{"compound": "(100) PdRh2Si2 surface", "space_group": "P4/mbm", "system": "film thickness 13.8 Å", "method": "DFT (PBEsol)", "E_vac − E_F [eV]": 4.87}
{"compound": "(010) laurionite-type SrHOI surface", "system": "film thickness 10.5 Å", "method": "r2SCAN+D3(BJ)", "ionisation energy [eV]": 5.37}
{"compound": "NiMoSi", "space_group": "Pnma", "method": "HSE06 hybrid DFT", "density of electronic states g(E) within roughly 0.4 eV on either side of the Fermi level [states/eV per atom]": 0.440}
{"compound": "ZnCuAuRh", "space_group": "F-43m", "method": "PET-OMAD-S (machine-learned potential)", "arithmetic mean of the Voigt and Reuss shear moduli [GPa]": 37.09, "Hill Young's modulus E_H [GPa]": 103.9, "second-order elastic constant C11 [GPa]": 182.6, "second-order elastic constant C12 [GPa]": 171.4, "second-order elastic constant C44 [GPa]": 98.39, "Poisson's ratio (Voigt–Reuss–Hill average)": 0.401}
{"compound": "Te2AsPS", "space_group": "C2/m", "method": "PET-OMAD-S+D3(BJ) (machine-learned potential)", "K_0 [GPa]": 54}
{"compound": "Zn3AgTi12", "space_group": "P4/mmm", "system": "V_Ti[0] center (site 4 of 5), periodic cell with 32 atoms", "method": "r2SCAN meta-GGA", "density of electronic states g(E) within roughly 0.4 eV on either side of the Fermi level [states/eV per atom]": 1.288}
{"compound": "HfNi2Cu", "space_group": "I4/mmm", "system": "(100) surface, 5.6 Å film", "method": "r2SCAN meta-GGA", "density of electronic states g(E) within roughly 0.2 eV on either side of the Fermi level [states/eV per atom]": 0.894}
{"compound": "Ti7HfN4", "space_group": "Imm2", "system": "V_N[0] center (site 3 of 3), pure-element reservoirs, 36-atom supercell", "method": "HSE06 hybrid DFT", "remark": "doubtful: it includes the strain energy of another functional's geometry", "ΔE_f [eV]": 4.24}
{"compound": "In6P5As", "space_group": "C2", "system": "neutral In vacancy (site 2 of 3), 36-atom cell, from the pure elements", "method": "MACE-MPA-0 (machine-learned potential)", "ΔE_f [eV]": 2.45}
{"compound": "RhRuZr4", "space_group": "P4/mmm", "system": "Zr_Rh[0] center, pure-element reservoirs, 24-atom supercell", "method": "r2SCAN+rVV10", "remark": "doubtful: it includes the strain energy of another functional's geometry", "ΔE_f [eV]": 2.70}
{"compound": "Pt8Co3Fe5", "space_group": "Pm", "system": "Co_Fe[0] center (site 4 of 5), pure-element reservoirs, 32-atom supercell", "method": "HSE06 hybrid DFT", "remark": "doubtful: it includes the strain energy of another functional's geometry", "ΔE_f [eV]": 0.21}
{"compound": "Bi3GaS3Te3", "space_group": "Pm", "method": "rev-vdW-DF2", "ΔH_f [eV per atom]": -0.34}
{"compound": "GaAl3As2Sb2", "space_group": "P3m1", "system": "(11-20) surface, 10.4 Å film", "method": "DFT-LDA", "remark": "doubtful: it includes the strain energy of another functional's geometry", "surface energy per unit area [J m⁻²]": 0.65}
{"compound": "ZrHf3P4", "space_group": "P3m1", "system": "V_P[0] center (site 2 of 4), pure-element reservoirs, 32-atom supercell", "method": "PET-MAD-S 1.6 (machine-learned potential)", "ΔE_f [eV]": 4.04}
{"compound": "rocksalt NiO", "system": "H_O center, 1/16 substitution", "experiment": "undoped NiO (NaCl type, Fm-3m): band gap = 4.0 eV", "method": "r2SCAN meta-GGA", "remark": "not the ground state", "calculated largest gap near E_F [eV]": 0.679, "calculated gap between the highest occupied and lowest unoccupied levels [eV]": 0.000}
{"compound": "Zr2Ni2Ge3", "space_group": "P21/m", "method": "TM", "density of electronic states g(E) within roughly 0.4 eV on either side of the Fermi level [states/eV per atom]": 0.485}